Computed values

compound; space group; case; functional; remark; ionization potential [eV]
half-Heusler TiRhSb(110) surface; F-43m; 10.7 Å thick layer; GGA-PBEsol; -; 4.29
LaCrF6(001) surface; Fm-3m; 8.4 Å thick layer; PBEsol+U; -; 7.15
BaHfWN4(100) surface; P21/m; 10.8 Å thick layer; r²SCAN; -; 4.87
Fr2PdBr6(111) surface; Fm-3m; 6.2 Å thick layer; HSE; -; 6.84
wolframite-type ScTaO4; P2/c; (110) surface, 3.7 Å film; DFT-LDA; -; 7.01
LiCdBO3(001) surface; P-1; 11.0 Å thick layer; rVV10; -; 6.07
FeSb2O6; -; (100)-cut slab, approx. thickness 9 Å, S instead of the outermost O; GGA-PBEsol; -; 5.62
Sr4BiTe2Br(100) surface; I4/mmm; 9.9 Å thick layer; GGA-PBEsol; -; 3.56
Mg2Cd3S5(11-20) surface; R-3m; 7.5 Å thick layer; TASK; -; 5.26
HfVO4; P2/c; (010) surface, 15.3 Å film; HSE; -; 7.04
ReTe2; P-1; 2D sheet, 1 ML; rVV10; -; 4.71
PbO; Pnma; 2D sheet, 2-layer; rev-vdW-DF2; -; 4.82
Zr3S3Se2Te; Cm; 2D sheet, 1 ML; HSEsol; -; 5.60
Zr5Te4(001) surface; I4/m; 3.8 Å thick layer; DFT-LDA; -; 3.74
Ca2CrNbO6(010) surface; P21/c; 11.0 Å thick layer; r2SCAN+rVV10; not the ground state; 4.74
CsZnAs(010) surface; C2/m; 4.2 Å thick layer; GGA-PBEsol; -; 3.37